Computed values

ScInGaN3 in P-3m1, Ti-on-Sc substitution, substituted fraction x = 1/8 | HSE (remark: doubtful: the run may have ended in a false, metastable or unconverged electronic or spin state) | calculated largest spacing between adjacent energy levels near the Fermi level 2.106 eV | calculated HOMO-LUMO energy gap ΔEHL 0.000 eV | total magnetic moment per cell 0.500 Bohr magnetons | highest spin magnetic moment among all atomic sites 0.309 Bohr magnetons
In2Ga4P5Sb in Cm | BLYP | calculated largest spacing between adjacent energy levels near the Fermi level 0.358 eV | calculated HOMO-LUMO energy gap ΔEHL 0.358 eV
K2SnSeTe in P21/m, Bi-on-Te substitution, dopant: Bi, 25% | r²SCAN (remark: doubtful) | calculated largest spacing between adjacent energy levels near the Fermi level 0.650 eV
Ca2GeO4 in Fddd, B-on-Ge substitution, substituted fraction x = 1/4 | HSE12 | calculated largest spacing between adjacent energy levels near the Fermi level 3.745 eV | calculated HOMO-LUMO energy gap ΔEHL 1.326 eV | total magnetic moment per cell 1 Bohr magnetons | highest spin magnetic moment among all atomic sites 0.208 Bohr magnetons